Calculated properties

Within MS-PBEl, FePdMn2N (space group P4/mmm) is found to have a net magnetization of 2.08 μB per atom.

Co4N (space group Pm-3m) (+2% uniaxial strain along [001], other dimensions held) was studied in MS-PBEl, where its net magnetization equals 1.29 μB per atom.

Mn2SeTe (space group Pmmn, #59) (on the lattice of Cd2SeTe) was studied in hybrid DFT (HSE06), where its net magnetization equals 2.50 μB per atom.

Mo2Co5Rh (space group Amm2, #38) (+1% biaxial strain in the (010) plane) was studied in DFT (r2SCAN), where its net magnetization equals 0.45 μB per atom.

Within PBEsol+SOC, Ba2CaOsO6 (space group I4/m, #87) (remark: not the ground state; doubtful: the run may have ended in a false, metastable or unconverged electronic or spin state) is found to have a net magnetization of 0.08 μB per atom.

Na2HgMnCl6 (space group R3, #146) (spins ferromagnetic) was studied in DFT (r2SCAN), where its net magnetization equals 0.50 μB per atom.

zincblende MnTe (-1.5% biaxial strain in the (111) plane) was studied in hybrid DFT (HSE06), where its net magnetization equals 2.50 μB per atom.

Within r²SCAN+rVV10, MnS6F2 (space group C2/m, #12) (-2.4% biaxial strain in the (010) plane) is found to have a net magnetization of 0.56 μB per atom.